{"compound": "amorphous SiO2 with a methylated surface, used as a model of SiOCH, having 2.8 Si-CH3 and 1.4 OH per square nanometer", "system": "reaction triazole → C2H2N3* + H* (by N-H scission, opening one of the surface's Si-O bonds; triazole = 1,2,4-triazole), 1.45 nm² periodic slab model", "method": "optB88-vdW//r²SCAN+rVV10", "remark": "not checked against measurements; one patch of a glass that a learned potential made; the slab may have a lower form", "reaction energy from the separated reactants to the adsorbed products [eV]": 0.34}
{"compound": "the reaction NH3* + Cl* → NH2* + HCl* on Mo(110) precovered with 8.9 Cl per nm²", "system": "1.12 nm² cell", "method": "optB88-vdW//rev-vdW-DF2", "remark": "the same calculation in rev-vdW-DF2 missed its lab check on clean surfaces' barriers; the barrier may be too high, as the path starts above the reactants' lowest state; the layer rearranges into a higher form than its reference, and a lower one may exist; it binds differently on the clean surface; the clean surface's value is doubtful", "transition-state energy relative to that on the clean surface, both referenced to the gas phase [eV]": 1.65}
{"compound": "hydroxylated α-Al2O3(0001) (15.3 bridging OH/nm²)", "system": "surface O atom (bonded to H and Al, and to Si of the adsorbate; donating an H bond to O; 0.3 Å above the adsorbate-free surface's top heavy atom) beside intact adsorbed SiCl2, surface coverage 0.73 nm⁻²", "method": "HSE06 ΔSCF on r²SCAN+rVV10 geometries", "remark": "its lab check passed, but had no case like this", "BE(O 1s) relative to E_vac of the surface prior to adsorption (single-line experimental calibration) [eV]": 536.47, "ΔBE(O 1s) vs. the substrate peak [eV]": 2.32}
{"compound": "Si(100)-(2×1) with two H atoms per dimer, one at each end", "system": "Cl atom (bonded to Ta; Cl-Ta 2.32 Å; one of 4 alike) of intact adsorbed TaCl5, surface coverage 0.85 nm⁻²", "method": "r²SCAN on r²SCAN+rVV10 geometries", "Bader effective charge of chlorine in the ground state [e]": -0.54, "net Bader charge of the core-ionized chlorine atom, core-hole charge included [e]": 0.08, "Bader electrons gained by the adsorbate upon core-hole creation (overestimates the charge transfer)": 0.15}
{"compound": "CHCHCCH adsorbed on Mo/Si-terminated tetragonal MoSi2(110)", "method": "r²SCAN+rVV10//rev-vdW-DF2", "remark": "the same calculation in rev-vdW-DF2 missed its lab check", "formation energy referenced to gas-phase CH4 and H2 [eV]": 4.40}
{"compound": "gaseous NiHI", "system": "name: hydridoiodonickel", "method": "B2GP-PLYP-D3(BJ)//ωB97X-D3(BJ)", "remark": "not checked against measurements; probably a little low, as the bonds to iodine come out too short", "EA_v [eV]": 2.95, "anion vertical detachment energy [eV]": 3.19}
{"compound": "perovskite SrTiO3 with 5 Ba for Sr in 8 formula units", "system": "one quasi-random cell, stress-free, space group Cm, pseudocubic axes a ≤ b ≤ c", "method": "PBEsol", "remark": "not checked against measurements; the cell is polar, so this may be a frozen ferroelectric's response; omits the quantum motion that keeps real SrTiO3 non-polar; includes local shifts around the defects", "ionic polarization calculated from formal charges [μC/cm²]": 20.0}
{"compound": "amorphous 1:2:1 indium-gallium-zinc oxide", "system": "Ga atom (bonded to 4 O and 1 H; to 5 O without the defect; 1.98 Å from the defect) at an O vacancy holding one H (charge -1; as H on metal; the missing O was bonded to 3 Ga; nearest metals Ga at 1.4 Å, Zn at 2.0 Å, Ga at 2.3 Å, Zn at 3.0 Å and Ga at 3.2 Å)", "method": "LAK on r²SCAN geometries", "remark": "such values missed their lab check; a learned potential made the glass; metals trap two of the electrons, and in HSE06 such forms are almost never as stable as charge +1", "⁷¹Ga QCC (C_Q) [MHz]": -20.7}
{"compound": "amorphous InGaZnO4 with a low mass density of 5.24 g cm⁻³", "system": "O atom (bonded to 1 In and 2 Ga at 1.85 to 2.09 Å), defect-free quenched configuration #5", "method": "HSE06 on r²SCAN geometries", "remark": "such values missed their lab check; a learned potential made the glass", "C_Q(¹⁷O) [MHz]": 5.68}
{"compound": "solid Gd(iPr-guan)3", "system": "molecular crystal in the P-1 structure, primitive cell of 2 formula units", "method": "rev-vdW-DF2", "remark": "this method missed its lab check on differences between like compounds; probably too high, as the crystal has no thermal expansion or disorder", "subl. entropy (298 K, 1 bar) [J/(mol K)]": 262}
{"compound": "a Ga dangling bond (backed by three N) with added F near the interface of SiO2 on the polar faces of GaN", "system": "0.7 Å into the GaN from interface 1, the Ga face, (0001), of GaN against SiO2", "method": "HSE06", "remark": "one site in one model", "net spin moment of the cell at charge 0 [Bohr magnetons]": 0.00, "d_min of the F atom (bond to Ga, q = 0) [Å]": 1.76, "IAO charge of the F atom, charge state 0 [e]": -0.53}
{"compound": "InAs (indium arsenide)", "system": "substitutional Mg on the In site, [defect] = 1×10²⁰ cm⁻³, q = -1, ignoring scattering from mobile carriers", "method": "PBEsol (partly with r²SCAN force constants) + T-matrix and Boltzmann transport", "remark": "the same calculation in r2SCAN missed its lab check on dopants that give free carriers; the change in the bonds probably reaches beyond the atoms calculated; the host's gap nearly or wholly closes in this functional", "average defect scattering rate of 0.5 THz phonons from mass contrast alone [ns⁻¹]": 0.045, "average defect scattering rate of 1 THz phonons from mass contrast alone [ns⁻¹]": 1.0, "average defect scattering rate of 1.5 THz phonons from mass contrast alone [ns⁻¹]": 14, "average defect scattering rate of 2 THz phonons from mass contrast alone [ns⁻¹]": 35}